{"formula": "Al vacancy close to the SiO2/Al0.25Ga0.75N interface for the two polar orientations of Al0.25Ga0.75N", "case": "interface 2: N-polar Al0.25Ga0.75N(000-1) against SiO2, site 3.9 Å into Al0.25Ga0.75N with 4 N neighbours", "xc": "DFT-r2SCAN", "remark": "one site in one model; a metastable level in HSE06; not converged with the cell's size; the same calculation in HSE06 missed its lab check", "-1/-2 trap level above the Al0.25Ga0.75N valence band edge [eV]": 1.14}